{"compound": "underdense amorphous InGaZnO4 of density 5.53 g/cm³", "system": "O atom (bonded to 1 Ga and 3 Zn; 3.06 Å from the defect) at interstitial H (charge +1; as a hydroxyl; nearest metals In at 2.5 Å, Zn at 2.6 Å, Zn at 2.8 Å, Ga at 2.9 Å and Zn at 3.2 Å)", "method": "HSE06 on r²SCAN geometries", "remark": "such values missed their lab check; a learned potential made the glass", "quadrupole coupling C_Q of ¹⁷O [MHz]": -2.93}